Calculated properties

W3SiGe5 in C2, no. 5, shear strain of +5.4% between the [001] and [010] directions by PET-MAD-S 1.6 (machine-learned potential) -> softest optical mode frequency at q = 0 (negative if unstable) 119.1 1/cm